DFT results

MnPd [Cmmm] by r²SCAN (remark: not the ground state) -> min. optical phonon freq. at Γ (imag. as negative) 66.97 cm^-1
SnGe$_{5}$ [P3m1] by GGA-PBEsol -> min. optical phonon freq. at Γ (imag. as negative) 43.97 cm^-1, mean κ$_{lat}$ (T = 300 K) 22.31 W/(m K), κ$_{L}$ (⊥ c, 300 K) 23.86 W/(m K), κ$_{L}$ along the c axis at room temperature 19.19 W/(m K), average κ$_{L}$ at room temperature (isotopically pure) 24.30 W/(m K)
Fr$_{2}$LuAgBr$_{6}$ [Fm-3m], uniaxial [110] strain of +1.5% by B1WC (remark: doubtful: the step to a band edge, which was taken from another method's bands, may not hold here) -> theoretical energy band gap 3.99 eV
NaCdBi [F-43m] by MACE-MPA-0 (machine-learned potential) -> V/N 31.0 Å3/atom